{"formula": "amorphous In-Ga-Zn oxide (In:Ga:Zn = 1:4:1)", "case": "Ga atom (bonded to 4 O; 3.23 Å from the defect) at interstitial H (charge -1; as H on metal; nearest metals Ga at 1.6 Å, Ga at 2.9 Å, Ga at 3.1 Å, In at 3.2 Å and In at 3.2 Å)", "xc": "HSE06 on r²SCAN geometries", "remark": "such values missed their lab check; a learned potential made the glass; usually not the lowest form at this charge; includes a lasting rearrangement of the glass; the sign means little, as η is near 1", "quadrupole coupling C_Q of ⁷¹Ga [MHz]": -12.4}
{"formula": "a-Ga2O3", "case": "Ga atom (bonded to 5 O; 3.97 Å from the defect) at an O vacancy (charge +2; the missing O was bonded to 3 Ga; nearest metals Ga at 2.1 Å, Ga at 2.1 Å, Ga at 2.3 Å, Ga at 2.7 Å and Ga at 3.1 Å)", "xc": "r2SCAN meta-GGA", "remark": "such values missed their lab check; a learned potential made the glass", "quadrupole coupling C_Q of ⁷¹Ga [MHz]": 27.7, "field-gradient asymmetry η": 0.15}